First-principles data

## HfZrPtS6 (Cm, No. 8)
rVV10 results
volume per atom: 21.7 A^3/atom

## Zr5Zn (P4/mmm, No. 123)
MS-PBEl results
volume per atom: 21.7 A^3/atom

## GaGeP (P3m1, No. 156)
PBEsol results
volume per atom: 21.0 A^3/atom

## BeCdGeSO3 (P1)
r²SCAN results
volume per atom: 14.2 A^3/atom

## TiCr5 (C2/m, No. 12), -0.8% isotropic strain within the (010) plane
HSE06 results
volume per atom: 11.7 A^3/atom

## MgCd2Zn2O5 (R3m, No. 160)
r2SCAN+rVV10 results
volume per atom: 13.3 A^3/atom

## Al4NAs2Sb (I-4, No. 82)
BEEF-vdW results
volume per atom: 20.9 A^3/atom

## ordered Zn0.25Hg0.75Se (Amm2, No. 38)
r²SCAN results
volume per atom: 29.2 A^3/atom